DFT (r2SCAN) predicts that LaSnAlTiO6 in F-43m has a conduction-band effective mass of 1.51 m₀.
PET-OMat-S (machine-learned potential) gives InNbC2 in P63mc (+2.4% (11-20) biaxial strain) a strain energy of 11.58 meV per atom and an average in-plane stress (tensile positive) of 4.898 GPa.